DFT results

amorphous In-Ga-Zn-O (In:Ga:Zn = 1:1:2), O atom (bonded to 1 In, 1 Ga and 1 Zn; 3.45 Å from the defect) at interstitial H (charge +1; as a hydroxyl; nearest metals Zn at 2.3 Å, Zn at 2.5 Å, Ga at 2.5 Å, In at 2.9 Å and Ga at 3.0 Å) by LAK on r²SCAN geometries (remark: such values missed their lab check; a learned potential made the glass) -> ¹⁷O QCC (C_Q) 4.53 MHz
amorphous InGaZnO4 quenched at 3 K/ps, O atom (bonded to 2 In and 1 Ga; to 2 In and 2 Ga without the defect; 2.38 Å from the defect) at an O vacancy (charge +2; the missing O was bonded to 2 In, 1 Ga and 1 Zn; nearest metals Zn at 2.0 Å, In at 2.4 Å, Ga at 2.6 Å, In at 2.8 Å and Zn at 3.2 Å) by r2SCAN meta-GGA (remark: such values missed their lab check; a learned potential made the glass; the sign means little, as η is near 1) -> ¹⁷O QCC (C_Q) 3.86 MHz, η (EFG) 0.97
amorphous In-Ga oxide (In:Ga = 3:1), O atom (bonded to 3 In; 3.61 Å from the defect) at an O vacancy holding one H (charge +1; as H on metal; the missing O was bonded to 3 In and 1 Ga; nearest metals In at 2.1 Å, In at 2.4 Å, In at 2.5 Å, Ga at 3.2 Å and Ga at 3.4 Å) by r2SCAN meta-GGA (remark: such values missed their lab check; a learned potential made the glass; includes a lasting rearrangement of the glass) -> ¹⁷O QCC (C_Q) 4.15 MHz, η (EFG) 0.84
amorphous In-Ga-Zn-O (In:Ga:Zn = 3:1:1), O atom (bonded to 1 In and 2 Ga; 3.10 Å from the defect) at an O vacancy holding two H (charge 0; as two H on metals; the missing O was bonded to 3 In and 1 Ga; nearest metals Ga at 1.8 Å, In at 2.3 Å, In at 2.7 Å, In at 2.7 Å and In at 3.4 Å) by HSE06 on r²SCAN geometries (remark: such values missed their lab check; a learned potential made the glass) -> ¹⁷O QCC (C_Q) 5.13 MHz
amorphous In-Ga-Zn-O (In:Ga:Zn = 3:1:2), O atom (bonded to 2 In and 1 Zn; 3.01 Å from the defect) at an O vacancy holding two H (charge +2; as one H on metal and a hydroxyl; the missing O was bonded to 2 In, 1 Ga and 1 Zn; nearest metals In at 2.0 Å, In at 2.2 Å, Ga at 2.2 Å, Zn at 2.9 Å and Ga at 3.4 Å) by LAK on r²SCAN geometries (remark: such values missed their lab check; a learned potential made the glass) -> ¹⁷O QCC (C_Q) 4.25 MHz
amorphous In-Ga-Zn oxide (In:Ga:Zn = 5:1:3), O atom (bonded to 3 In and 1 Ga; to 2 In and 1 Ga without the defect; 1.91 Å from the defect) at interstitial H (charge -1; as a hydroxyl; nearest metals In at 2.4 Å, In at 2.6 Å, In at 2.6 Å, Ga at 2.7 Å and In at 3.0 Å) by LAK on r²SCAN geometries (remark: such values missed their lab check; a learned potential made the glass; the structure isn't a minimum in HSE06; it may ionize in a larger cell; metals trap two of the electrons, and in HSE06 such forms are almost never as stable as charge +1) -> ¹⁷O QCC (C_Q) 4.21 MHz
amorphous In-Ga-Zn-O (In:Ga:Zn = 1:2:1), O atom (bonded to 1 In, 1 Ga and 1 Zn; to 1 In, 1 Ga and 2 Zn without the defect; 3.18 Å from the defect) at an O vacancy (charge +2; the missing O was bonded to 1 In and 2 Ga; nearest metals Ga at 2.1 Å, In at 2.4 Å, Ga at 2.5 Å, Ga at 3.2 Å and Ga at 3.4 Å) by HSE06 on r²SCAN geometries (remark: such values missed their lab check; a learned potential made the glass) -> ¹⁷O QCC (C_Q) 2.45 MHz
amorphous gallium zinc oxide with an atomic Ga:Zn ratio of 5:1, O atom (bonded to 3 Ga at 1.84 to 1.95 Å), defect-free, quenched sample 2 by LAK on r²SCAN geometries (remark: such values missed their lab check; a learned potential made the glass) -> ¹⁷O QCC (C_Q) 3.87 MHz